First-principles data

Formula & Space group & Theory & Energy above hull [meV/atom] & Density [g/cm³] \\
\hline
Tl$_2$NpI$_2$Br$_4$ & C2/m & r2SCAN+U & 40 & 5.77 \\